DFT results

Ti2Bi5Se12 in C2/m; r²SCAN+rVV10; calculated energy gap 0.00 eV
LaCu2BiO2S2 in P4mm; HSE; calculated E_g^dir 1.459 eV; G_VRH 35.67 GPa; Hill Young's modulus E_H 93.88 GPa; C11 172.6 GPa; C12 54.29 GPa; C13 55.83 GPa
δ′-Ti2N in I41/amd, -2% biaxial strain in the (100) plane; GFN1-xTB (tight binding); lowest Γ-point phonon frequency excluding acoustic modes (imaginary reported as negative) 196.4 1/cm
K₂Zn₂AsSb in P-6m2; GGA-PBEsol; lowest Γ-point phonon frequency excluding acoustic modes (imaginary reported as negative) 42.37 1/cm
Sc₂PSb in P4/mmm; RPA@r²SCAN (remark: doubtful: it includes the strain energy of another functional's geometry); formation energy from the elements -1.20 eV atom⁻¹
cesium lithium aluminum chloride (Cs₂LiAlCl₆) in Fm-3m; rSCAN (remark: doubtful); direction-averaged hole mass m_h (harmonic mean) 1.577 m0
nickel zinc carbide (Ni₆Zn₂C) in Fm-3m; DFT-LDA; density of electronic states g(E) within roughly 0.2 eV on either side of the Fermi level 0.184 states/eV per atom
sodium aluminum sulfide (NaAlS₂) in R3m; MS2 (remark: doubtful: it includes the strain energy of another functional's geometry); formation energy from the elements -1.31 eV atom⁻¹